When chalcopyrite AgInSe$_2$ is calculated with PBEsol, the mass density is 5.802 g/cc, the average nearest-neighbour interatomic distance is 2.605 Å, the a-axis lattice constant is 6.060 Å, the lattice parameter c is 11.87 Å and the average nearest-neighbor distance at the 4-coordinate Ag site is 2.606 Å. In experiments on it, the density is 5.81 g/cm³ (chalcopyrite, X-ray) and a = 6.1, c = 11.645 Å (chalcopyrite, X-ray diffraction).

When Bi1 Hg3 in #225 is calculated with PBEsol, the mass density is 13.46 g/cc, the average nearest-neighbour interatomic distance is 3.191 Å, the a-axis lattice constant is 7.368 Å and the average nearest-neighbor distance at the 8-coordinate Hg site is 3.191 Å.

We ran LDA on CaF2-type NiSi$_2$ and found that its mass density is 4.948 g/cc, its average nearest-neighbour interatomic distance is 2.322 Å, its a-axis lattice constant is 5.362 Å and its average nearest-neighbor distance at the 8-coordinate Ni site is 2.322 Å. When NiSi2 (Fm-3m) is measured, the density is 4.803 g/cm³ (cubic) and a = 5.41 Å (C1 (CaF2 type)).

We ran PBEsol on Ge4 Ir1 Pt3 in #6 and found that its mass density is 13.94 g/cc, its average nearest-neighbour interatomic distance is 2.468 Å, its a-axis lattice constant is 5.617 Å, its lattice parameter b is 3.704 Å, its lattice parameter c is 6.112 Å and its ∠(a, c) of the conventional cell is 90.21 deg.